Bi2SeCl (#166) / r2SCAN+rVV10 / formation enthalpy: -0.57 eV per atom
LiNiP (#129) / DFT (r2SCAN) / formation enthalpy: -0.65 eV per atom
La3Ga2AlH18 (P-3) / DFT (r2SCAN) / formation enthalpy: -0.33 eV per atom
ordered K0.5Li0.5O (#194) / r2SCAN+rVV10 / formation enthalpy: -1.36 eV per atom
MgPd6Pb (#225) / DFT (r2SCAN) / formation enthalpy: -0.38 eV per atom
InBAs2 (#122) / DFT (r2SCAN) / formation enthalpy: -0.07 eV per atom
Li5Pt3Sb3 (#119) / DFT (PBEsol) / formation enthalpy: -0.66 eV per atom
NaZnVO4 (#7) / DFT (r2SCAN) / formation enthalpy: -2.24 eV per atom
LaIr3Zn2 (#191) / DFT (r2SCAN) / formation enthalpy: -0.52 eV per atom
GaBN2 (#122) / hybrid DFT (HSE06) / formation enthalpy: -0.71 eV per atom
Cs3Sc2Cl9 (#167) / r2SCAN+rVV10 / formation enthalpy: -2.55 eV per atom
PtPo2 (#164) / r2SCAN+rVV10 / formation enthalpy: -0.28 eV per atom
CaSn4 (#65) / DFT (r2SCAN) / formation enthalpy: -0.20 eV per atom
RaAcAu3Pb (P3m1) / DFT (PBEsol) / formation enthalpy: -0.65 eV per atom
SrGeH (#63) / DFT (r2SCAN) / formation enthalpy: -0.59 eV per atom
SrSn2F6 (#63) / r2SCAN+rVV10 / formation enthalpy: -3.01 eV per atom
zinc tantalate (#146) / DFT (r2SCAN) / formation enthalpy: -2.75 eV per atom
Hg2HfCl6 (#2) / HSE06+D3 / formation enthalpy: -1.43 eV per atom
Li4IrGe (#71) / DFT (r2SCAN) / formation enthalpy: -0.35 eV per atom
CaMg2Br6 (#162) / r2SCAN+rVV10 / formation enthalpy: -1.89 eV per atom
barium diselenide (#15) / r2SCAN+rVV10 / formation enthalpy: -1.63 eV per atom
RbNbIF5 (#1) / DFT (r2SCAN) / formation enthalpy: -2.95 eV per atom
Cd2GeSiAs4 (#82) / r2SCAN+rVV10 / formation enthalpy: -0.16 eV per atom
CaCd2P2 (#164) / DFT (r2SCAN) / formation enthalpy: -0.72 eV per atom